Simulation summary

[r²SCAN+rVV10] ZrN (100) surface, bare before adsorption, with 1.2 × 10¹⁴ H atoms/cm² adsorbed, 0.84 nm² surface cell (remark: from a provisional projection): baseline mean ICOHP per surviving Zr–N back bond, prior to modification, surface Zr that goes on to bond 1 added H = -3.69 eV, ⟨ICOHP⟩ of intact Zr–N backbonds, after modification, surface Zr with 1 added H = -3.26 eV
[r²SCAN+rVV10] β-Si3N4(0001) with 6.0 OH and 6.0 NH per nm², after adsorbing 4.0 HF per nm², 1.50 nm² cell (remark: a rebuilt layer, which a real surface needn't reach; from a provisional projection; the starting surface has a lower form): baseline mean ICOHP per surviving Si–N back bond, prior to modification, surface Si that goes on to bond 1 added F = -8.11 eV, ⟨ICOHP⟩ of intact Si–N backbonds, after modification, surface Si with 1 added F = -8.40 eV